First-principles data

Within r²SCAN+rVV10, from the Fermi surface, InSe4Ta2 in Imm2 is found to have an average plasma frequency ω_p of 2.16 eV. Within linear response in r²SCAN, CaP4Th3 in Cmmm is found to have a λ_e-ph of 0.25. The (311) surface of TiV2O4 in Fd-3m was studied in r²SCAN+rVV10 (remark: may be polar), where its γ_surf equals 1.81 J m⁻². La6In2O in Fm-3m was studied in DFT-PBEsol, where its average volume per atom equals 28.3 Å³ per atom. The (10-10) surface of Ag2GaAlO4 in P-3m1 was studied in DFT (r2SCAN), where its γ_surf equals 0.90 J m⁻². Within Boltzmann equation in PET-OMat, on a structure that the potential relaxed and DFT didn't, Mn3O6W in R-3 (temperature: 300) is found to have an average phonon linewidth-to-frequency ratio at 300 K from the Boltzmann transport equation with a machine-learned interatomic potential of 5.57 %, a relative coherence contribution to the lattice thermal conductivity at 300 K (BTE, machine-learned potential) of 29.83 %, a 4ph share of the total scattering rate of heat-carrying phonons at 300 K (phonon BTE with an ML potential) of 8.4 % and a κ-weighted median phonon MFP (MLIP, BTE, 300 K) of 12.4 nm. Be4NaPt5 in P4/mmm was studied in DFT (r2SCAN), where its bulk modulus equals 157 GPa. BF2KO3Zn2 in R32 was studied in DFT (r2SCAN), where its density equals 3.81 g cm⁻³, its energy above the convex hull of competing phases equals 62 meV atom⁻¹ and its energy of cohesion equals 4.59 eV atom⁻¹. rocksalt radium sulfide was studied in DFT (r2SCAN), where its attenuation length at a wavelength of 30.4 nm from time-dependent DFT equals 176.8 nm, its attenuation length at a wavelength of 58.4 nm from time-dependent DFT equals 8.4 nm, its reflectivity at 30.4 nm (TDDFT) equals 0.21 % and its reflectivity at 58.4 nm (TDDFT) equals 12.9 %. Within hybrid DFT (HSE06), Ca2Li4N6Si2Sr in C2/m is found to have a κ_ph(300 K) along a from HSE06 Boltzmann transport calculations of 3.96 W/mK, a b-axis lattice thermal conductivity at 300 K (HSE06, phonon BTE) of 3.58 W/mK, a κ_L along c at 300 K (HSE06, phonon BTE) of 3.93 W/mK, a Λ_50 at 300 K (phonon BTE, HSE06) of 13.2 nm, an isotropic average of κ_l at 300 K in the absence of isotopic disorder (HSE06 Boltzmann transport calculation) of 3.87 W/mK and a fraction of the scattering of heat-carrying phonons arising from four-phonon (4ph) processes in an HSE06 Boltzmann transport calculation at 300 K of 7.8 %. Within DFT (r2SCAN), Cu5Ge2 in Cmcm is found to have a plasma frequency anisotropy ω_p,mid/ω_p,max along the principal axes of 0.96, an α_sol (flat surface) of 21 %, a T_vis (daylight, 200 nm thick film) of 0.00 %, a plasmonic figure of merit −ε′/ε″ at 555 nm of 1.09, a reflectance at 555 nm of 67 % and a difference in reflectivity between polarization directions at a wavelength of 555 nm of 19 points. Within DFT (r2SCAN), As2Ni5Sn in Immm is found to have a modulus of rigidity of 56 GPa and an elastic modulus (E) of 151 GPa. Within r²SCAN, for the best-conducting or the mean polarisation, Sc4TiN5 in I4/mmm is found to have a lowest plasmon resonance energy (max-conductivity or avg. polarization) of 1.30 eV. Within anisotropic Eliashberg theory in r²SCAN, Hf2N2Ti in C2/m is found to have a Tc within anisotropic Migdal-Eliashberg theory at the r2SCAN level of 1.0 K. Within hybrid DFT (HSE06), K2MgS2 in Ibam is found to have a calculated energy gap of 3.90 eV. Within DFT (r2SCAN), ZrO2 (zirconium dioxide) in P21/m is found to have a r2SCAN Boltzmann-transport lattice thermal conductivity κ_l along the best-conducting direction at 300 K of 14.88 W/mK.